PW6B95-D3(BJ)//ωB97X-D3(BJ) gives the gas-phase protolysis InF3 + PH3 → In(PH2)F2 + HF a reaction enthalpy at 298 K of -38.6 kJ/mol.
CCSD(T)//ωB97X-D3(BJ) predicts that the formation of Pt(SiCl2CH3)(CH3)(CO)2 from Pt(CH3)2(CO)2 and SiCl2 via gas-phase insertion (remark: the same calculation in ωB97M-V missed its lab check on transition metals' reaction enthalpies) has a reaction enthalpy at 298 K of -247.1 kJ/mol.
PBE0-D3(BJ)//ωB97X-D3(BJ) gives the gas-phase silylation Co(acac)2 + Si2H6 → Co(SiH3)(acac) + SiH3OC(CH3)(CHC(CH3)(O)) (acac: acetylacetonate) (remark: not checked against measurements) a reaction enthalpy at 298 K of 137.1 kJ/mol.
ωB97M-V//ωB97X-D3(BJ) predicts that the gas-phase protolysis MoF5 + HN(CH3)2 → Mo(N(CH3)2)F4 + HF (remark: this method missed its lab check on transition metals' reaction enthalpies) has a reaction enthalpy at 298 K of -49.7 kJ/mol, a Gibbs energy of reaction at 100 °C and 1 bar of -35.6 kJ/mol, a Gibbs energy of reaction at 200 °C and 1 bar of -32.2 kJ/mol, a Gibbs energy of reaction at 300 °C and 1 bar of -28.9 kJ/mol and a Gibbs energy of reaction at 400 °C and 1 bar of -25.9 kJ/mol.
ωB97M-V//ωB97X-D3(BJ) predicts that the exchange reaction IrH3F3(g) + SiH4(g) → IrH4F2(g) + SiH3F(g) (remark: not checked against measurements; a species has a lower, rearranged form; strong spin-orbit coupling is left out; a species is a high-lying quartet, not what would really form) has a reaction enthalpy at 298 K of -137.4 kJ/mol, a Gibbs energy of reaction at 100 °C and 1 bar of -145.5 kJ/mol, a Gibbs energy of reaction at 200 °C and 1 bar of -147.6 kJ/mol, a Gibbs energy of reaction at 300 °C and 1 bar of -149.8 kJ/mol and a Gibbs energy of reaction at 400 °C and 1 bar of -151.9 kJ/mol.
CCSD(T)//ωB97X-D3(BJ) predicts that the reaction of MoCl2I3 with HI to form MoClI4 and HCl in the gas phase (remark: the same calculation in ωB97M-V missed its lab check on transition metals' reaction enthalpies) has a reaction enthalpy at 298 K of -17.1 kJ/mol.
ωB97M-V//ωB97X-D3(BJ) predicts that the exchange reaction CuI(g) + SiH2Cl2(g) → CuH(g) + SiHCl2I(g) (remark: not checked against measurements) has a reaction enthalpy at 298 K of 88.1 kJ/mol, a Gibbs energy of reaction at 100 °C and 1 bar of 89.4 kJ/mol, a Gibbs energy of reaction at 200 °C and 1 bar of 89.7 kJ/mol, a Gibbs energy of reaction at 300 °C and 1 bar of 89.9 kJ/mol and a Gibbs energy of reaction at 400 °C and 1 bar of 90.1 kJ/mol.
ωB97M-V//ωB97X-D3(BJ) predicts that the exchange reaction Ru(CH3)F4(g) + Al(CH3)3(g) → Ru(CH3)2F3(g) + Al(CH3)2F(g) (remark: not checked against measurements) has a reaction enthalpy at 298 K of -141.0 kJ/mol, a Gibbs energy of reaction at 100 °C and 1 bar of -144.5 kJ/mol, a Gibbs energy of reaction at 200 °C and 1 bar of -145.5 kJ/mol, a Gibbs energy of reaction at 300 °C and 1 bar of -146.6 kJ/mol and a Gibbs energy of reaction at 400 °C and 1 bar of -147.7 kJ/mol.
CCSD(T)//ωB97X-D3(BJ) predicts that the homogeneous gas reaction in which PtCl2(CO) oxidatively adds HF to afford PtHCl2F(CO) (remark: the same calculation in ωB97M-V missed its lab check on transition metals' reaction enthalpies; a species has a lower, rearranged form) has a reaction enthalpy at 298 K of 62.9 kJ/mol.
PBE0-D3(BJ)//ωB97X-D3(BJ) gives the gas-phase reaction Ru(dmbd)(CO)2 + Si(CH3)(OSiH3)3 → Ru(Si(OSiH3)3)(dmbd)(CH3)(CO)2 (second reactant: a molecular model of a methyl; surface modeled: a low-k organosilicate; dmbd: 2,3-dimethylbutadiene) (remark: not checked against measurements; the pair has a much lower bound form, so the molecule may stay on the site instead) a reaction enthalpy at 298 K of -6.2 kJ/mol.
PBE0-D3(BJ)//ωB97X-D3(BJ) gives the exchange reaction HfH2I2(g) + SiH4(g) → HfH3I(g) + SiH3I(g) (remark: not checked against measurements) a reaction enthalpy at 298 K of 125.6 kJ/mol.
PW6B95-D3(BJ)//ωB97X-D3(BJ) predicts that the gas-phase reaction of Ti(CH3)Cl3 with (CH3)3CNH2 to form Ti((CH3)3CNH)(CH3)Cl2 by proton transfer and HCl elimination (remark: the same calculation in ωB97M-V missed its lab check on transition metals' reaction enthalpies) has a reaction enthalpy at 298 K of 56.1 kJ/mol.